bare AlN(10-10), band of the rock of CH3 bonded to Si (the 3rd highest in wavenumber of 3 such; one mode per cell) at the reacting site after the step SiMe3(NMe2) → SiMe3* + NMe2*, supercell cross-section 0.9 nm² by r²SCAN+rVV10 (remark: not checked against measurements; the product may have lower forms) -> infrared intensity (per cell, field normal to the surface) 1.6 km/mol
otherwise bare Si(001)-2×1 with one C atom in the nearest like top site that isn't bonded to the site, reaction SiH2* → SiH* + H* (decomposition of an adsorbed fragment; the group's H moves to a surface Si atom that is two bonds from its site) bridging the two atoms of one dimer (Si and Si), periodic surface cell, 2.36 nm² by r²SCAN+rVV10 -> zero-point correction to the activation barrier -0.10 eV
epsilon-zirconium dihydride, geometry optimized at the r²SCAN level by r²SCAN -> ballistic conductance per area (across the (001) plane) 0.398 ×10¹⁵ S/m², ballistic conductance per area (across the (100) plane) 0.386 ×10¹⁵ S/m², ballistic conductance per area (across the (110) plane) 0.369 ×10¹⁵ S/m², ballistic conductance per area (across the (101) plane) 0.391 ×10¹⁵ S/m², ballistic conductance per area (across the (111) plane) 0.384 ×10¹⁵ S/m²
vacancy-compensated Mg-doped Pca2₁ Hf0.5Zr0.5O2, Mg on 3.12% of cation sites and vacancies on 1.56% of O sites, zero external stress, one Zr16Hf15MgO63 SQS supercell, one domain, index 1 for the long axis and 3 for the polar axis, pointing along P relative to fluorite by r²SCAN+rVV10 (remark: not checked against measurements) -> piezoelectric constant e33 -1.34 C/m², piezoelectric constant e31 -1.42 C/m², piezoelectric constant e32 -1.59 C/m², piezoelectric constant e15 -0.22 C/m², piezoelectric constant e24 0.68 C/m²
hydroxylated monoclinic-phase HfO2 (-111), OH site density 2.3 per nm² terminal plus 2.3 per nm² bridging, reaction O-H* + GaEt3 → O-GaEt2* + C2H6 (first ligand exchange), periodic surface cell, 1.31 nm² by RPBE//r²SCAN+rVV10 (remark: r2SCAN+rVV10 missed its lab check on barriers; a higher saddle may lie on the way; includes a rearrangement after desorption; other bonds change too) -> overall barrier (largest rise from any state to a later one, desorption included) 0.92 eV
H–Si(100)(2×1) with one Si–H bond per dimer atom, C atom (in C5H9O2; bonded to H and 2 C) of reacted acetylacetone (enol) (turned into C5H9O2 (with H from the slab, on Si)), 0.85 nm⁻² coverage by PBEsol ΔSCF on r²SCAN+rVV10 geometries (remark: other products may be lower) -> core-level C 1s binding energy (from the vacuum level of the adsorbate-free surface, calibrated to one measured line) 288.41 eV
a-InGaZnO (In:Ga:Zn = 1:3:2), O atom (neighbours Ga at 1.84 Å (which has 4 O), Zn at 1.90 Å (3 O), Zn at 2.13 Å (4 O), In at 2.37 Å (6 O); 3.01 Å from the defect) at an O vacancy (charge +2; the missing O was bonded to 1 In, 1 Ga and 1 Zn; nearest metals Zn at 2.4 Å, In at 2.9 Å, Ga at 3.2 Å, Ga at 3.3 Å and Ga at 3.4 Å) by r²SCAN ΔSCF (remark: not checked against measurements; a learned potential made the glass; without the cell's charged background, about 0.2 eV higher per unit of positive charge) -> core-level O 1s binding-energy shift (relative to its element's mean in the defect-free film) 0.77 eV
a-InGaZnO4 at a low density of 4.75 g/cm³, O atom (bonded to 1 In and 2 Ga; 3.82 Å from the defect) at an O vacancy holding one H (charge -1; as H on metal; the missing O was bonded to 2 In and 1 Zn; nearest metals Zn at 1.8 Å, In at 2.3 Å, In at 2.3 Å, Ga at 3.2 Å and Ga at 3.7 Å) by HSE06 on r²SCAN geometries (remark: such values missed their lab check; a learned potential made the glass; metals trap two of the electrons, and in HSE06 such forms are almost never as stable as charge +1) -> quadrupole coupling C_Q of ¹⁷O 5.71 MHz
WF6 adsorbed on α-quartz SiO2(0001) with 9.7 geminal silanols per nm², coverage 0.70 per nm², intact by RPA+rSE@PBEsol//r²SCAN+rVV10 (remark: not checked against measurements) -> adsorption energy (negative if bound) -0.31 eV
theta-copper dialuminide [I4/mcm], geometry optimized at the r²SCAN level by HSE06 + Boltzmann transport with a constant mean free path (remark: not checked against measurements) -> transverse orbital magnetoresistance Δρ/ρ (averaged over three axes, with field times mean free path at 100 T nm) 2.4 %, transverse orbital magnetoresistance Δρ/ρ (averaged over three axes, with field times mean free path at 1000 T nm) 52 %, longitudinal orbital magnetoresistance Δρ/ρ (averaged over three axes, with field times mean free path at 100 T nm) 1.9 %, longitudinal orbital magnetoresistance Δρ/ρ (averaged over three axes, with field times mean free path at 1000 T nm) 31 %
an extra Li atom in borophosphosilicate glass with three B and two P to 14 Si, Fermi level at mid-gap by r²SCAN (remark: not checked against measurements; the glass is a bond-switching model) -> most stable charge state 1 e
gas-phase reaction Cu(iPr-amd) → CuH + CH3CH(CH3)NC(CH3)NC(CH3)CH3, iPr-amd: N,N'-diisopropylacetamidinate by PBE0-D3(BJ) (remark: not checked against measurements) -> reaction enthalpy at 298 K 134.1 kJ/mol, reaction entropy at 298 K and 1 bar 159 J/(mol K)
SiH2Cl* → SiHCl* + H* on Ir(111) by rev-vdW-DF2 (remark: not checked against measurements) -> reaction energy (each species adsorbed separately) -0.94 eV
gas-phase reaction [InI]2 → 2 InI by a collision-limit estimate on ωB97M(2)//PBE0-D3(BJ) (remark: not checked against measurements) -> log10 of an upper bound on the high-pressure rate constant in s⁻¹ (200 °C) 7.6, log10 of an upper bound on the high-pressure rate constant in s⁻¹ (300 °C) 9.2, log10 of an upper bound on the high-pressure rate constant in s⁻¹ (400 °C) 10.3
freestanding (001)-oriented ZrO2 thin film 6 cation layers thick, cut from the ferroelectric orthorhombic Pca2_1 phase, polar axis [001], 1 H2O added to each side of the 27 Å² surface cell, positive and negative refer to the as-cut polarization by PBEsol on r²SCAN+rVV10 geometries (remark: not checked against measurements; the film left that phase as it relaxed, and what it became depends on the search) -> excess energy per surface area (mean of both faces, relative to the crystal and free H2O at 0 K) 0.426 J/m², energy relative to the bulk monoclinic (P21/c) phase and free H2O at 0 K 170.6 meV per cation
a 3-atom W cluster on Ag(111), lowest flat-lying form by r²SCAN+rVV10 -> shortest W-W distance within the cluster 2.32 Å, shortest distance to a surface Ag atom 2.78 Å, net Bader charge on the cluster 0.68 e, net Hirshfeld spin moment on the cluster 0.0 μB, adhesion energy against the free cluster frozen in this shape (positive if bound) 6.17 eV
NH2/NH-terminated β-Si3N4(0001) (6.0 NH2 nm⁻², 6.0 NH nm⁻²), reaction N-GaEt2* + NH3 → N-GaEt(NH2)* + C2H6 (co-reactant's ligand exchange; following N-H* + GaEt3 → N-GaEt2* + C2H6; the grafted Ga is bonded to one N and one NH2 of the surface), periodic surface cell, 1.50 nm² by HSE06-D3(BJ)//r²SCAN+rVV10 (remark: not checked against measurements) -> adsorption energy before reaction (negative if bound) -0.44 eV, reaction energy (from the separated reactants to the separated products) -0.66 eV, reaction energy (from the separated reactants to the separated products, at the best site found) -0.79 eV, reaction energy (from the separated reactants to the adsorbed products, before desorption) -0.90 eV, desorption energy of the gaseous product 0.24 eV
bare Cu(111) slab, reaction MoCl5 → MoCl4* + Cl* at a full inhibitor layer of ethanol (bound by EtOH → C2H5O* + ½ H2; 4.7 per nm²), 1.48 nm² periodic slab, gas held at 10 Pa by transition-state theory on r²SCAN+rVV10 (remark: not checked against measurements; an unconfirmed saddle; the inhibitors move aside, over an unknown barrier; with estimated vibrations) -> log10 of the prefactor of the reaction from the adsorbed state in s⁻¹ (400 °C) 13.2, log10 of the rate constant of the reaction from the adsorbed state in s⁻¹ (400 °C) 9.3
BH2OC(CH3)(CHC(CH3)(O)) adsorbed on Ru(10-15) by optB88-vdW//rev-vdW-DF2 (remark: the same calculation in rev-vdW-DF2 missed its lab check on binding energies) -> harmonic free energy of adsorption at 10 Pa (200 °C) -1.56 eV, harmonic free energy of adsorption at 10 Pa (300 °C) -1.25 eV, harmonic free energy of adsorption at 10 Pa (400 °C) -0.94 eV
N2H4* → 2 NH2* on Cp-precovered Mo(110) (1.7 Cp/nm²), cell cross-section 1.75 nm^2 by r²SCAN+rVV10//rev-vdW-DF2 (remark: the same calculation in rev-vdW-DF2 missed its lab check on clean surfaces' barriers; any barrier to entering the layer is left out) -> energy of the transition state relative to the gas-phase reactant -1.21 eV
Cp adsorbed on Rh(111) precovered with 7.9 CO per nm², cell cross-section 1.01 nm^2 by r²SCAN+rVV10//rev-vdW-DF2 (remark: the same calculation in rev-vdW-DF2 missed its lab check on clean surfaces; the slab's lower magnetic state isn't used) -> formation energy (against CH4(g) and H2(g)) 4.22 eV, change in adsorption energy from the clean surface (positive if weaker) 0.21 eV
gaseous BH3(SMe2)⁺, doublet, cation of: (dimethyl sulfide)trihydridoboron by ωB97X-D3(BJ) -> shortest B-H distance (center to ligand) 1.183 Å, longest B-H distance (center to ligand) 1.272 Å, B-S distance 1.854 Å, smallest H-B-H angle 56 degrees, largest H-B-H angle 121 degrees, smallest H-B-S angle 113 degrees
180° domain boundary on (10-10) in wurtzite GaP, zigzag inversion domain wall, IDB* model by RPA@r²SCAN on r²SCAN+rVV10 geometries (remark: not checked against measurements; in a short cell, with convergence untested) -> wall energy 269 mJ/m², barrier for the whole wall to move one step 522.0 mJ/m²
SrGe2 [P-3m1], r2SCAN structure by r²SCAN with spin–orbit coupling + Boltzmann transport with a constant mean free path (remark: the same calculation in r2SCAN missed its lab check; the mean Hall coefficient's sign depends on the scattering that is assumed; so anisotropic that a polycrystal's value can lie far from the mean) -> ordinary weak-field Hall coefficient at 295 K (negative if electron-like) (field along a) -6.82 ×10⁻¹⁰ m³/C, ordinary weak-field Hall coefficient at 295 K (negative if electron-like) (field along c) -19.1 ×10⁻¹⁰ m³/C, ordinary weak-field Hall coefficient at 295 K (negative if electron-like) (averaged over directions) -10.9 ×10⁻¹⁰ m³/C